HgS (space group C2/c), temperature: 600, bands: hse06, carriers: electrons, doping: 19 by perturbation theory (r²SCAN) -> electronic dielectric constant supplied to AMSET 6.3
Mg<sub>6</sub>As<sub>3</sub>P (space group Ia-3) by perturbation theory (r²SCAN) -> electronic dielectric constant supplied to AMSET 6.9
FeTiTe (space group F-43m), temperature: 300, bands: hse06, carriers: holes, doping: 19 by perturbation theory (r²SCAN) -> electronic dielectric constant supplied to AMSET 19.2
Sr<sub>3</sub>LuBi<sub>3</sub> (space group Pnma) by perturbation theory (r²SCAN) -> electronic dielectric constant supplied to AMSET 9.4
AgBi<sub>5</sub>S<sub>8</sub> (space group C2/m), temperature: 600, bands: hse06, carriers: holes, doping: 19 by perturbation theory (r²SCAN) -> electronic dielectric constant supplied to AMSET 12.2
Au3ScO6 (space group P-1), temperature: 900, bands: hse06, carriers: electrons, doping: 19 by perturbation theory (r²SCAN) -> electronic dielectric constant supplied to AMSET 6.5
Cs3In13As10 (space group R3m), temperature: 600, bands: hse06, carriers: holes, doping: 19 by perturbation theory (r²SCAN) -> electronic dielectric constant supplied to AMSET 13.4
wurtz-stannite Ag<sub>2</sub>CdGeS<sub>4</sub>, temperature: 900, bands: hse06, carriers: holes, doping: 19 by perturbation theory (r²SCAN) -> electronic dielectric constant supplied to AMSET 6.3
PdBr<sub>2</sub> (space group P2<sub>1</sub>/c) by perturbation theory (r²SCAN) -> electronic dielectric constant supplied to AMSET 8.1
La<sub>3</sub>Cu<sub>3</sub>BiSb<sub>3</sub> (space group R3c), temperature: 900, bands: hse06, carriers: holes, doping: 19 by perturbation theory (r²SCAN) -> electronic dielectric constant supplied to AMSET 22.7
ZnSbAs (space group P41212), temperature: 600, bands: hse06, carriers: electrons, doping: 19 by perturbation theory (r²SCAN) -> electronic dielectric constant supplied to AMSET 11.7
FeSi-type RuSi by perturbation theory (r²SCAN) -> electronic dielectric constant supplied to AMSET 34.2
Lu4C3 (space group I-43d), temperature: 600, bands: hse06, carriers: electrons, doping: 19 by perturbation theory (r²SCAN) -> electronic dielectric constant supplied to AMSET 14.3
LaIr<sub>4</sub>Sn<sub>2</sub>GeSb<sub>9</sub> (space group P1), temperature: 300, bands: hse06, carriers: electrons, doping: 19 by perturbation theory (r²SCAN) -> electronic dielectric constant supplied to AMSET 23.5
AgTe<sub>7</sub> (space group C2), temperature: 600, bands: hse06, carriers: electrons, doping: 19 by perturbation theory (r²SCAN) -> electronic dielectric constant supplied to AMSET 26.6
BaMg2Bi2 (space group P-3m1), temperature: 900, bands: hse06, carriers: holes, doping: 19 by perturbation theory (r²SCAN) -> electronic dielectric constant supplied to AMSET 10.6
BaCu<sub>2</sub>SiTe<sub>4</sub> (space group P3<sub>1</sub>21), temperature: 600, bands: hse06, carriers: electrons, doping: 19 by perturbation theory (r²SCAN) -> electronic dielectric constant supplied to AMSET 9.2
CuTcO<sub>4</sub> (space group Cmcm), temperature: 600, bands: hse06, carriers: holes, doping: 19 by perturbation theory (r²SCAN+U) -> electronic dielectric constant supplied to AMSET 7.3
BaAu2SnS4 (space group I222) by perturbation theory (r²SCAN) -> electronic dielectric constant supplied to AMSET 6.3
CsCu2NbTe4 (space group C2), temperature: 300, bands: hse06, carriers: electrons, doping: 19 by perturbation theory (r²SCAN) -> electronic dielectric constant supplied to AMSET 7.2
KInSb<sub>3</sub>P (space group Pnma), temperature: 300, bands: hse06, carriers: electrons, doping: 19 by perturbation theory (r²SCAN) -> electronic dielectric constant supplied to AMSET 10.4
beta-Mg<sub>3</sub>As<sub>2</sub>, temperature: 900, bands: hse06, carriers: electrons, doping: 19 by perturbation theory (r²SCAN) -> electronic dielectric constant supplied to AMSET 8.9
SnGeTe<sub>2</sub> (space group R3m) by perturbation theory (r²SCAN) -> electronic dielectric constant supplied to AMSET 31.8
InSnAsSe (space group R3m), temperature: 300, bands: hse06, carriers: electrons, doping: 19 by perturbation theory (r²SCAN) -> electronic dielectric constant supplied to AMSET 10.1
ThCoSb (space group F-43m), temperature: 900, bands: hse06, carriers: holes, doping: 19 by perturbation theory (r²SCAN) -> electronic dielectric constant supplied to AMSET 21.3
PbSnTe<sub>2</sub> (space group R-3m) by perturbation theory (r²SCAN) -> electronic dielectric constant supplied to AMSET 33.4
Cd<sub>2</sub>SbAs (space group P2<sub>1</sub>/c), temperature: 600, bands: hse06, carriers: holes, doping: 19 by perturbation theory (r²SCAN) -> electronic dielectric constant supplied to AMSET 19.6
NaInSn<sub>3</sub>Ge<sub>2</sub> (space group P2<sub>1</sub>2<sub>1</sub>2), temperature: 300, bands: hse06, carriers: electrons, doping: 19 by perturbation theory (r²SCAN) -> electronic dielectric constant supplied to AMSET 19.5
wurtzite CdTe (space group P6<sub>3</sub>mc), temperature: 900, bands: hse06, carriers: electrons, doping: 19 by perturbation theory (r²SCAN) -> electronic dielectric constant supplied to AMSET 7.3
half-Heusler ScPdBi (space group F-43m), temperature: 300, bands: hse06, carriers: holes, doping: 19 by perturbation theory (r²SCAN) -> electronic dielectric constant supplied to AMSET 22.1
2H-MoTe2 (space group P63/mmc) by perturbation theory (r²SCAN) -> electronic dielectric constant supplied to AMSET 15.4
NaLi<sub>2</sub>Bi (space group Fm-3m), temperature: 300, bands: hse06, carriers: electrons, doping: 19 by perturbation theory (r²SCAN) -> electronic dielectric constant supplied to AMSET 9.6